Simulation summary

formula	symmetry	system	theory	remark	result	measured
Hf₂S₈TaZr	C2/m	neutral Zr_Hf, 36-atom host supercell	r2SCAN+D3(BJ)	-	electronic DOS in a window of about ±0.4 eV centered on the Fermi energy 0.303 states/eV per atom	-
Be₃CdS₄	P4̄3m	-	SCAN0	-	computed energy gap 5.1 eV	-
Nb2Co2GaBi	I-42d	neutral Nb-on-Ga antisite, 24-atom cell, from the pure elements	vdW-DF	doubtful: it includes the strain energy of another functional's geometry	E_f 3.0 eV	-
BeCd₂SeTe₂	I4̄m2	(100) surface plane, film thickness 4.2 Å	HSE06 hybrid DFT	-	computed energy gap 2.5 eV	-
ordered La₄As₂.₅P₀.₅	I4̄	Zr_La (9-fold site), 1/16 substitution	HISS	-	electronic DOS in a window of about ±0.4 eV centered on the Fermi energy 0.666 states/eV per atom	-
1T-titanium disulphide	-	-	HISS	-	computed widest band gap in the vicinity of the Fermi level 0.983 eV; computed ε(lowest unoccupied) − ε(highest occupied) 0.983 eV	band gap 0.2 eV (approximate, degenerate semiconductor)
wurtsalt ZnZrN2	P3m1	Ge substituting for N (6-fold site), 1 in 18	HSE06 hybrid DFT	-	substitution energy 4.3 eV	-
F₂O₆P₂Ti	P3̄	Sb_P, 1/6 substitution	DFT-LDA	doubtful: it includes the strain energy of another functional's geometry	substitution energy 4.9 eV	-
AlHf₄P	I422	(100) surface plane, film thickness 6.5 Å	DFT-LDA	doubtful: it includes the strain energy of another functional's geometry	surface energy σ 2.7 J m-2	-
As₂Ga₆InP₅	R3m	neutral V_Ga (site 1 of 6), 42-atom host supercell	PBEsol+D3	doubtful: the moment doesn't fit the electron count, so bands are partly filled on this k-mesh	total spin moment ms of the cell 1.375 Bohr magnetons; largest atomic spin magnetic moment 0.351 Bohr magnetons	-
Li₃O₄U	I4/mmm	-	DFT (PBEsol)	-	atomic volume 10 A^3/atom	-
AuI₆Tl	C2/m	(010) surface plane, film thickness 11.2 Å	optB88-vdW	-	ionisation energy 6.1 eV	-